{"compound": "Cu₂ZnSiTe₂S₂", "space_group": "Fmm2", "method": "DFT-r2SCAN", "wavenumber of the most intense infrared band [cm-1]": 417, "maximum IR mode intensity [km/mol]": 611, "sum of IR intensities [km/mol]": 1981, "highest infrared-active longitudinal optical mode frequency [cm-1]": 444}
{"compound": "LaGeBO5", "space_group": "P31", "system": "at 600 K", "method": "DFT-r2SCAN", "ω at 50% κ_ph accumulation [cm-1]": 59, "ω at 90% κ_ph accumulation [cm-1]": 582}
{"compound": "CdIn2GeAs4", "space_group": "I-42m", "system": "electrons", "method": "HSE06+SOC", "absolute Seebeck coefficient S(T = 900 K) at doping level N = 1e+18 cm⁻³ [μV/K]": -212, "absolute Seebeck coefficient S(T = 900 K) at doping level N = 1e+19 cm⁻³ [μV/K]": -103}
{"compound": "MgNb4O10", "space_group": "P1", "method": "r2SCAN+SOC", "remark": "The undoped crystal's own electrons and holes change the coefficient by 10 μV/K or more up to 10¹⁹ per cm³ at 600 K and up to 10²⁰ at 900 K, and the second set's often at heavier doping and lower temperature too. Those values, of which some even have their sign reversed, hang on the gap, and on giving electrons and holes the same relaxation time. r2SCAN usually makes a gap too narrow. HSE06 gives these bands a gap of 1.26 eV", "Seebeck coefficient S of the undoped material at room temperature [μV/K]": -320, "Seebeck coefficient S of the undoped material at 600 K [μV/K]": -219, "Seebeck coefficient S of the undoped material at 900 K [μV/K]": -184}
{"compound": "Ba₂FeScO₆", "space_group": "Fm3̄m", "method": "r2SCAN+U and HSE06", "wavenumber of the most intense infrared band [cm-1]": 211, "maximum IR mode intensity [km/mol]": 10308, "sum of IR intensities [km/mol]": 15724, "highest infrared-active longitudinal optical mode frequency [cm-1]": 658}
{"compound": "PbC₄NH₅S₂", "space_group": "P1̄", "system": "mobile electrons", "method": "HSE06+SOC", "absolute Seebeck coefficient S(T = 900 K) at doping level N = 1e+18 cm⁻³ [μV/K]": -742, "absolute Seebeck coefficient S(T = 900 K) at doping level N = 1e+19 cm⁻³ [μV/K]": -544, "absolute Seebeck coefficient S(T = 900 K) at doping level N = 1e+20 cm⁻³ [μV/K]": -345, "absolute Seebeck coefficient S(T = 900 K) at doping level N = 1e+21 cm⁻³ [μV/K]": -141}
{"compound": "monoclinic Y₂WO₆", "method": "DFT-r2SCAN", "max. phonon frequency [cm-1]": 857, "zone-center wavenumber ν_LO of the highest longitudinal mode [cm-1]": 857, "⟨ω_ph⟩ [cm-1]": 366, "θ_D (from mean phonon frequency) [K]": 703, "largest gap in the vibrational density of states (VDOS) [cm-1]": 20, "zero-point energy [meV per atom]": 68.1}
{"compound": "RbC₂N₇O₆", "space_group": "P1̄", "method": "DFT-r2SCAN", "wavenumber of the most intense infrared band [cm-1]": 1643, "maximum IR mode intensity [km/mol]": 665, "sum of IR intensities [km/mol]": 2915, "highest infrared-active longitudinal optical mode frequency [cm-1]": 1667}